Q: What does r2SCAN with semicore states give for an O atom (bonded to 1 In and 3 Zn at 1.97 to 2.12 Å) in non-crystalline InGaZnO<sub>4</sub> formed by cooling at 270 kelvin per picosecond (undefected host, quenched structure no. 7) (remark: such values missed their lab check; a learned potential made the glass)?
A: The quadrupole coupling C_Q of ¹⁷O is 1.82 MHz.